{"formula": "C on O's site near the interface of amorphous Al2O3 on amorphous InGaZn4O7", "case": "0.3 Å into the amorphous Al2O3 from interface 1", "xc": "HSE06 hybrid DFT", "remark": "one site in one model; one charge is only metastable; includes a wider rearrangement of the stack; this method missed its lab check", "transition level above valence band of amorphous InGaZn4O7 (+2/+1) [eV]": 3.10, "transition level above valence band of amorphous InGaZn4O7 (+2/0) [eV]": 2.60, "transition level above valence band of amorphous InGaZn4O7 (0/-2) [eV]": 2.76}
{"formula": "near-interface W_Zn plus H in an a-HfO2/a-InGaZn4O7 stack", "case": "0.3 Å into the amorphous HfO2 from interface 1", "xc": "HISS", "remark": "one site in one model; one charge is only metastable; the passivant doesn't stay bonded at the defect; includes a wider rearrangement of the stack; the same calculation in HSE06 missed its lab check", "transition level above valence band of amorphous InGaZn4O7 (+4/+3) [eV]": 4.56}